With HSE06 hybrid DFT, we obtain for GaYCl6 [R-3] a calculated energy band gap of 4.3 eV. With PET-OMat-S (machine-learned potential), we obtain for In3Al2P3Sb2 [Imm2] a Debye characteristic temperature from elastic data of 275.1 K. Calculations on Co6TiTa [Pmm2] with r2SCAN meta-GGA (remark: doubtful) yield a formation energy of -0.1 eV per atom. With MACE-MPA-0 (machine-learned potential), we obtain for Li8Mn3Hf [P3m1] (remark: not the ground state; without LO-TO splitting) a maximum zone-center phonon frequency (no LO-TO splitting) of 516 cm⁻¹. Calculations on In2Pu [P6/mmm] with WC (remark: not the ground state) yield a DOS within ~0.2 eV of EF of 2.420 states/eV per atom, an average Fermi velocity of 1.565 10⁵ m/s, a spin polarisation in the vicinity of the Fermi level of 74.52 % and a max. atomic spin moment ms of 5.107 Bohr magnetons. With PET-MAD-S 1.6+D3(BJ) (machine-learned potential), we obtain for C3H12GaN [R3m] a wavenumber of the lowest-lying optical phonon at the Brillouin zone centre (negative if imaginary) of -72.53 cm⁻¹. Calculations on cubic BaSi2 (biaxially strained by +1.5% in the (001) plane) with WC yield a wavenumber of the lowest-lying optical phonon at the Brillouin zone centre (negative if imaginary) of 54.30 cm⁻¹. Calculations on U2N2S [P-3m1] with DFT (PBEsol) yield an average nearest-neighbor distance of 2.340 Å, a lattice parameter along the a axis of 3.741 Å, a lattice parameter c of 6.376 Å and a ⟨dNN⟩ (S site, 6-fold coordination) of 2.796 Å. Experimentally, U2N2S (P-3m1) has a = 3.818, c = 6.61 Å (Ce2O2S type, neutron diffraction). With HSE06 hybrid DFT, we obtain for GaB2N2P [Fmm2] a calculated Eg (direct) of 2.324 eV. With r2SCAN meta-GGA, we obtain for LuLiO2 [I4_1/amd] (biaxially strained by -0.75% in the (110) plane) a hole conductivity effective mass (directional harmonic mean) of 0.931 m₀, an energy difference ΔE with respect to the unstrained lattice of 1.145 meV per atom and an average in-plane stress (tensile positive) of -1.622 GPa. With r2SCAN meta-GGA, we obtain for PtLaCd2 [Cmcm] a formation energy of -0.8 eV per atom. Calculations on GaIn4As5 [R-3m] with MGGAC yield a calculated energy band gap of 0.0 eV. As measured, Ga0.2In0.8As (alloy, F-43m) has a band gap of 0.51 eV (film, 300 K, direct, epitaxial single crystal on (100) GaAs, n = 1e17 to 1e18 cm-3, electroreflectance).